First-principles data

Task: estimate the r2SCAN molecular dynamics result for one impact of a neutral 50 eV Ar atom on clean Si(100)-p(2×2) with buckled dimers (incident at 75° from the normal, on a line that passes 0.90 Å from Si at the top and 1.96 Å from Si 0.7 Å below the top, slab at 0 K) (remark: one trajectory, not a mean).
Answer: kinetic energy of the atoms that stay (at the run's end, after 573 fs) 1.97 eV, gain in potential energy (at the run's end, after 573 fs) 2.55 eV and energy carried off by the damping that stands for the surrounding solid (at the run's end, after 573 fs) 7.56 eV

Task: estimate the ωB97M-V/SMD//B3LYP-D4 result for the first transition state in the aqueous cleavage of the Si-Si bond of Si(SiH3)3-SiH3 (a cluster model of silicon) by OH⁻ with N(CH3)4⁺ (3 further explicit waters, etchant at 1 mol/L, its parts already together, associative path; at this point: Si-O forms).
Answer: Si-Si Wiberg bond order (bond to the leaving group) 0.96, intrinsic atomic orbital charge on the central Si 0.09 e, intrinsic atomic orbital charge on the leaving Si 0.39 e and Si-O Wiberg bond order (forming bond) 0.23

Task: estimate the r2SCAN+rVV10 result for a free-standing α-Ga2O3(10-10) slab (corundum, R-3c) with 3 cation layers (indexed on a 5.0 × 5.0 × 13.4 Å cell, bare) (remark: not checked against measurements; the film left that phase as it relaxed, and what it became depends on the search).
Answer: mean bond length in cation layer 1 (counted from the face with the higher vacuum level) 1.848 Å, mean bond length in cation layer 2 (counted from the face with the higher vacuum level) 1.873 Å and mean bond length in cation layer 3 (counted from the face with the higher vacuum level) 1.859 Å

Q: What does PBEsol on HSE06 geometries give for a H–Mg defect pair (H(i)–Mg(Al)) in theta-aluminium oxide (charge +1, spin 1/2, on the Al site with 6 O at a mean 1.93 Å, about C1 symmetry, nucleus: Al with 6 O at 1.87 to 1.98 Å, 1.98 Å from the atom with the most spin) (remark: HSE06, which gave the structure, may spread the hole too far; the isotropic part lacks core polarization)?
A: The isotropic ²⁷Al hyperfine coupling a is -10.6 MHz and the axial ²⁷Al hyperfine coupling b (A∥ = a + 2b) is 0.47 MHz.

Q: What does r2SCAN meta-GGA give for cubic niobium mononitride (space group No. 225) (under a constant hydrostatic tension of 2 GPa, in tension along [111], other stresses relaxed, stress and strain counted from the hydrostatic state) (remark: in r2SCAN the structure is unstable, or nearly so, even before it's strained)?
A: The transverse strain (along [1-10], at 1% tensile strain) is -0.4 %, the transverse strain (along [1-10], at 2.5% tensile strain) is -1.0 %, the transverse strain (along [1-10], at 5% tensile strain) is -1.9 %, the transverse strain (along [1-10], at 7.5% tensile strain) is -2.8 %, the transverse strain (along [1-10], at 10% tensile strain) is -3.6 % and the transverse strain (along [1-10], at 12.5% tensile strain) is -4.6 %.

Q: What does TASK on r2SCAN geometries give for cubic In2O3 (space group Ia-3) in which P replaces 3.12% of the In atoms (9.5×10²⁰ cm⁻³) (periodic array of neutral dopants, site beside 6 O, at the undoped r2SCAN lattice, site symmetry 2, no spin-orbit coupling) (remark: the same calculation in HSE06 missed its lab check)?
A: The calculated change in the band gap (undoped host with as many electrons in jellium) is -0.107 eV, the rise of the absorption edge (undoped host with as many electrons in jellium) is 1.535 eV, the optical effective mass (undoped host with as many electrons in jellium) is 0.458 m_e and the unscreened plasma energy (undoped host with as many electrons in jellium) is 2.40 eV.

Task: estimate the optB88-vdW//rev-vdW-DF2 result for CH3OH* dissociating to CH3O* + H* on Al/Cu-terminated θ-CuAl2(101) (remark: not checked against measurements).
Answer: reaction energy (each species adsorbed separately) -0.98 eV

Q: What does LC-ωPBE-D3(BJ)/SMD//B3LYP-D4 give for aqueous-phase scission of the scandium–oxygen bond in Sc(OH)F(H2O)-OSc(OH)2(H2O) (a molecular model for Sc2O3) by the HF2⁻ ion (3 further explicit waters, etchant at 1 mol/L, a path on which the metal first binds the new group) (remark: this method missed its lab check; the metal has fewer neighbors than in many solids, so may react far more easily than its film; the metal may hold too few waters; ωB97M-V's barriers on metals are below measured ones; forms with a further bridge, which can be much lower, were left out)?
A: The log10 of the Eyring rate per bond in s⁻¹ (25 °C, 1 mol/L of etchant) is 4.1.

Task: estimate the r2SCAN meta-GGA result for K migration by the interstitial mechanism in cubic Y2O3 (space group Ia-3) (path: the lowest for long-range travel, charge +1) (remark: not checked against measurements).
Answer: lowest principal value of the saddle's elastic dipole less the ground state's orientation average (positive if it expands the crystal) -3.6 eV, middle principal value of the saddle's elastic dipole less the ground state's orientation average (positive if it expands the crystal) 5.8 eV and highest principal value of the saddle's elastic dipole less the ground state's orientation average (positive if it expands the crystal) 12.2 eV

Task: estimate the r2SCAN+rVV10 result for the etch step (*Ge)(*GeH)2GeH + Br(g) → (*Ge)(*GeH)2Ge• + HBr(g) (Br• taking H) on Ge(110) surface with each topmost Ge atom bonded to one H atom (1.36 nm² cell) (remark: its k-points omit Γ, so the gap may be too wide).
Answer: highest occupied level of the slab (before the step, relative to vacuum) -4.97 eV and lowest unoccupied level of the slab (before the step, relative to vacuum) -2.84 eV

Q: What does r2SCAN meta-GGA give for Cu on Zn's site next to Si on Zn's site in wurtzite ZnO (space group P63mc) (charge +1, C1 symmetry, local vibrational mode: the 6th highest of 6, mostly of atoms other than the defect's Si, in a phonon gap)?
A: The share of the mode's kinetic energy (on an O 1.63 Å from the defect's Si) is 0.26, the share of the mode's kinetic energy (on an O 1.67 Å from the defect's Si, the highest in share of 3 such) is 0.21, the share of the mode's kinetic energy (on an O 1.67 Å from the defect's Si, the 2nd highest in share of 3 such) is 0.18, the share of the mode's kinetic energy (on the defect's Si) is 0.07, the share of the mode's kinetic energy (on a nearby Zn) is 0.06 and the share of the mode's kinetic energy (on an O 1.67 Å from the defect's Si, the 3rd highest in share of 3 such) is 0.05.

Task: estimate the PBE0-D3(BJ)/SMD//B3LYP-D4 result for aqueous acid attack by H3O⁺ on cluster-modeled SiGe (SiH2(GeH3)-OH) with hydrolytic Si-O bond rupture (3 further explicit waters, etchant at 1 mol/L, associative path) (remark: this method missed its lab check; probably too high, as the hydronium must stay beside the bond).
Answer: Gibbs energy barrier at 25 °C (largest rise from the reactants or any minimum reached first) 49.0 kJ/mol and log10 of the Eyring rate per bond in s⁻¹ (25 °C, 1 mol/L of etchant) 4.2

Task: estimate the RPBE//rev-vdW-DF2 result for the reaction cyclo[CH(SiI3)CHCHCHCH]* → cyclo[CH(SiI2)CHCHCHCH]* + I* on Mo/Si-terminated tetragonal MoSi2(110) (remark: an earlier saddle may be higher).
Answer: activation barrier from the adsorbed reactant 0.69 eV and energy of the transition state relative to the gas-phase reactant -0.48 eV

Q: What does r2SCAN meta-GGA give for a vacancy–S defect pair (Vac(O)–S(O)) in baddeleyite-type hafnium dioxide (in its lowest form at each charge) (remark: its two charges lie on unlike sites or axes; not checked against measurements)?
A: The transition level above valence band (+2/+1) is 3.47 eV, the pressure coefficient of the transition level's height above the valence band (+2/+1) is -40 meV/GPa and the pressure coefficient of the transition level's depth below the conduction band (+2/+1) is 45 meV/GPa.

Task: estimate the rev-vdW-DF2 result for cyclo[CH2CH2CH2CH2CH](ads) → cyclo[CH2CH2CH2CHCH](ads) + H(ads) on Si/Ti-terminated TiSi2(131) (C54 structure, axes a < b < c).
Answer: C-H distance in the transition state (breaking bond) 1.71 Å, magnitude of the transition state's imaginary frequency (rigid slab) 558 cm-1, net Bader charge on the adsorbate in the transition state -0.57 e and zero-point correction to the forward barrier -0.15 eV

Task: estimate the PBE0-D3(BJ)/SMD//B3LYP-D4 result for the HO2⁻-driven Si-O bond cleavage in water of the low-k OSG cluster model Si(CH3)(OH)2-OSi(OH)3, with HO2⁻ keeping its O-O bond (3 further explicit waters, etchant at 1 mol/L, associative path) (remark: this method missed its lab check; the change with temperature is unreliable).
Answer: log10 of the Eyring rate per bond in s⁻¹ (80 °C, 1 mol/L of etchant) 1.6

Q: What does PBEsol ΔSCF on r2SCAN+rVV10 geometries give for a surface Co atom (bonded to 9 Co, and to C of the adsorbate; 0.1 Å above the adsorbate-free surface's top heavy atom; one of 5 alike) beside the adsorbed product of the step ZnEt* → Zn* + Et* (earlier: ZnEt2 dissociates at its bond to Et) on bare Co(0001) (coverage 1.19 per nm²) (remark: its lab check passed, but had no case like this; the product may have lower forms; about the mean of a spin-split line)?
A: The core-level Co 2p3/2 binding-energy shift (relative to the substrate's own line) is -0.16 eV.

Task: estimate the HSE06 on r2SCAN geometries result for a Zn atom (bonded to 5 O at 1.95 to 2.41 Å) in amorphous In-Ga-Zn-O (In:Ga:Zn = 2:1:3) (defect-free, quenched sample 4) (remark: such values missed their lab check; a learned potential made the glass).
Answer: quadrupole coupling C_Q of ⁶⁷Zn 17.2 MHz

Q: What does TASK give for substitutional Zn on an Si site near the amorphous SiO2/amorphous InGaZnO4 interface (2.1 Å into the amorphous SiO2 from interface 2, at a site bonded to 4 O) (remark: one site in one model; shallow levels aren't counted; includes a wider rearrangement of the stack)?
A: The stable charge with the Fermi level at the VBM of amorphous InGaZnO4 is 0.00 e and the stable charge with the Fermi level at the CBM of amorphous InGaZnO4 is -2 e.

Q: What does HSE06 ΔSCF on r2SCAN+rVV10 geometries give for an N atom (bonded to 2 C and Zr, and to Si of the surface; one of 3 alike) of intact adsorbed ZrCp(NMe2)3 on bare β-Si3N4(0001) (coverage 0.67 per nm²) (remark: its lab check passed, but had no case like this; the surface is metastable, as it has a lower form; partly dissociated, with a bond stretched by over 18%)?
A: The core-level N 1s binding energy (from the vacuum level of the adsorbate-free surface, calibrated to one measured line) is 404.70 eV and the core-level N 1s binding-energy shift (relative to the substrate's own line) is 2.04 eV.

Q: What does optB88-vdW//rev-vdW-DF2 give for the surface reaction cyclo[CH(SiI)CHCHCHCH]* → (Cp)* + SiI* on ZrSi2(021) (Si-terminated, lattice axes ordered c < a < b) (remark: the same calculation in rev-vdW-DF2 missed its lab check)?
A: The activation barrier from the adsorbed reactant is 0.24 eV.

Q: What does RPBE give for one Ir adatom on strained Pt(111) (εxx = εyy = +3%) (remark: the same calculation in r2SCAN+rVV10 missed its lab check on metal adatoms; the program warned about an electronic state; functionals disagree on its spin)?
A: The adsorption energy from the free atom (negative if bound) is -4.917 eV.

Task: estimate the TASK on r2SCAN+rVV10 geometries result for the short-circuited Mo(110)/Pca2_1-HfO2(001)/Mo(110) heterostructure (8 cation planes thick, bcc Mo strained to fit the film, abrupt single-domain model, polarization counted from cubic fluorite, with 1/2 N added for each outermost cation at its top interface, polarized toward the top interface) (remark: not checked against measurements).
Answer: out-of-plane electric field in the film (negative if it opposes the polarization) -0.2 MV/cm

Q: What does r2SCAN with half a core hole give for an O atom (neighbours Zn at 1.96 Å (which has 4 O), Zn at 1.99 Å (4 O), Zn at 2.00 Å (4 O), In at 2.12 Å (5 O)) in amorphous oxide of In and Zn in the atomic ratio 1:5 (defect-free, quenched sample 5, 1 eV broadening, energy scale calibrated to ZnO's measured peak) (remark: not checked against measurements; a learned potential made the glass)?
A: The peak cross-section of the O K-edge absorption (1st of 3 peaks) is 0.86 Mb, the peak cross-section of the O K-edge absorption (2nd of 3 peaks) is 0.88 Mb and the peak cross-section of the O K-edge absorption (3rd of 3 peaks) is 0.93 Mb.

Q: What does DD-r2SCAN give for an O–S defect pair (O(i)–S(O)) in α-quartz silicon dioxide (space group No. 154) (in its lowest form at each charge) (remark: not checked against measurements)?
A: The lowest principal value of the elastic dipole (positive if it expands the crystal) (charge 0) is 2.4 eV, the middle principal value of the elastic dipole (positive if it expands the crystal) (charge 0) is 5.0 eV and the highest principal value of the elastic dipole (positive if it expands the crystal) (charge 0) is 20.5 eV.

Task: estimate the HSE06 ΔSCF on r2SCAN geometries result for a Ta–Cl defect pair (Ta(W)–Cl(Se)) in 2H-tungsten(IV) selenide (2H polytype, at the measured lattice, charge 0, atom: Cl with 2 W at 2.47 Å and 1 Ta at 2.50 Å, part of the defect) (remark: such values missed their lab check, which had only other elements).
Answer: core-level Cl 2p binding-energy shift (relative to Cl on Se's site at charge +1) -0.53 eV

Q: What does r2SCAN meta-GGA give for an O atom (bonded to 3 In and 1 Ga; 2.82 Å from the defect) at an O vacancy (charge +2; the missing O was bonded to 4 In; nearest metals In at 2.4 Å, In at 2.4 Å, In at 2.6 Å, In at 2.7 Å and Ga at 3.3 Å) in amorphous In-Ga-Zn-O (In:Ga:Zn = 3:2:1) (remark: such values missed their lab check; a learned potential made the glass; includes a lasting rearrangement of the glass)?
A: The quadrupole coupling C_Q of ¹⁷O is 1.77 MHz and the field-gradient asymmetry η is 0.68.

Q: What does RPBE//rev-vdW-DF2 give for H adsorbed on the Al/Co-terminated (110) surface of CoAl with 6.6 preadsorbed Cl atoms per nm² (0.91 nm² cell) (remark: the same calculation in rev-vdW-DF2 missed its lab check on clean surfaces)?
A: The formation energy (against H2(g)) is -0.33 eV and the change in adsorption energy from the clean surface (positive if weaker) is 0.27 eV.

Task: estimate the HSE06 ΔSCF on r2SCAN geometries result for an O atom (neighbours Ga at 1.82 Å (which has 4 O), Ga at 1.84 Å (4 O), Zn at 2.01 Å (4 O); 2.84 Å from the defect) at an O vacancy holding one H (charge +1; as H on metal; the missing O was bonded to 2 Ga and 1 Zn; nearest metals Ga at 1.8 Å, Zn at 2.0 Å, Ga at 2.8 Å, Ga at 3.5 Å and Ga at 3.6 Å) in amorphous Ga-Zn oxide (Ga:Zn = 1:1) (remark: not checked against measurements; a learned potential made the glass; without the cell's charged background, about 0.2 eV higher per unit of positive charge).
Answer: core-level O 1s binding-energy shift (relative to its element's mean in the defect-free film) 0.32 eV

Task: estimate the r2SCAN meta-GGA result for a vacancy–O defect pair (Vac(Al)–O(As)) in zincblende aluminium arsenide (space group No. 216) (charge -2, C3v symmetry, local vibrational mode: the 3rd highest of 4, in a phonon gap) (remark: its lab check passed, but had no case like this).
Answer: isotope shift of the harmonic wavenumber (¹⁸O in place of ¹⁶O at the defect's O) -8.2 cm-1

Task: estimate the r2SCAN on r2SCAN+rVV10 geometries result for the reaction Si-C + HCl → Si-Cl + H-C of one molecule with one Si-C bond in hydrogenated amorphous SiC with 42 atomic percent hydrogen (simulated as Si40C44H60) (mean over 3 typical bonds) (remark: barely checked against measurements; the glass is a bond-switching model; probably about 0.2 eV too low, to judge by coupled cluster on molecules; many such bonds gave no path; at some sites a higher saddle may lie on the way).
Answer: transition-state energy (relative to the free gas and the empty glass) 2.90 eV and activation barrier (from the molecule's lowest state beside the bond) 1.69 eV

Q: What does r2SCAN+rVV10 give for a rhodium adatom on molybdenum (211) (remark: the program warned about an electronic state; the slab's magnetism may be an artefact)?
A: The distance to the nearest Mo atom (at its lowest site) is 2.48 Å, the height above the clean surface's outermost atom (at its lowest site) is 1.13 Å, the Bader charge (at its lowest site) is -0.76 e and the magnitude of its Hirshfeld spin moment (at its lowest site) is 0.02 μB.